At the ωB97M-V//ωB97X-D3(BJ) level, the gas-phase dissociation Ru(allyl)2(CO) → Ru(allyl)2 + CO (remark: not checked against measurements; far from the other functionals; a ground state's spin is unsure) shows a D_0 of 1.70 eV.
At the r2SCAN-D4//ωB97X-D3(BJ) (ωB97X-V for some structures) level, the reactant complex of the gas-phase oxidative addition Ru(C6H6) + CH3CH2I → Ru(C2H5)(C6H6)I (triplet) (remark: not checked against measurements) shows a ΔH(298 K) relative to separated reactants of -109.7 kJ mol⁻¹.
According to r2SCAN on HSE06 geometries, a nitrogen self-interstitial (N$_{i}$) in c-boron nitride (charge state +1, spin state S = 1, symmetry close to D$_{2d}$) has a N↑ − N↓ summed over all B atoms of 0.19 electrons and a N↑ − N↓ summed over all N atoms of 1.81 electrons.
According to PBEsol, HfO$_{2}$, polar orthorhombic Pca21 structure, O sublattice 1.56% vacant with no charge compensation (pseudomorphic to the polar phase's (111) plane biaxially strained by +2%, adopting its own minimum-energy orientation, Hf$_{32}$O$_{63}$ cell) (remark: not checked against measurements) has a shortest lattice parameter of the pseudocubic cell of 5.059 Å, an intermediate axis length of the pseudocubic unit cell of 5.066 Å and a longest pseudocubic axis of 5.272 Å.